First-principles data

compound; system; method; remark; result
dimerized Si(100) slab (2×1 reconstruction, one terminal H per dimer atom); band of the antisymmetric C-H stretch of CH3 bonded to C (2 modes per cell) at the reacting site after the step Si-H* + Si(nPr)(OMe)3 → Si-Si(nPr)(OMe)2* + MeOH, supercell cross-section 1.2 nm²; PBEsol; "not checked against measurements; the product may have lower forms"; out-of-plane IR intensity per cell 11 km/mol
α-cristobalite SiO2(101) slab bearing 4.9 single silanols (≡Si-OH) per square nanometer of surface; band of the O-H stretch of weakly hydrogen-bonded OH bonded to Si (one mode per cell) at the reacting site before the step O-H* + GaMe3 → O-GaMe2* + CH4, supercell cross-section 1.6 nm²; PBEsol; "not checked against measurements; rough, from few k-points"; integrated IR absorption intensity per cell, summed over both in-plane polarisations 540 km/mol